Simulation summary

HfTi2Pt in Ama2, #40; PBEsol; formation energy from the elements: -0.6 eV per atom
Ga5N3As2 in Cm, #8; MACE-MPA-0 (machine-learned potential); formation energy from the elements: -0.2 eV per atom
NbCu2Al in P63/mmc; RPA@r2SCAN; formation energy from the elements: -0.1 eV per atom
NaBaTeF in P4/nmm, #129; r²SCAN; formation energy from the elements: -2.5 eV per atom